DFT results

Calculations on rock-salt ZrN (space group Fm-3m) (compare: structure) with LDA against the same structure relaxed again yield a relative energy ΔE_LDA with respect to the trial's reported lower-energy structure of 2 meV atom⁻¹.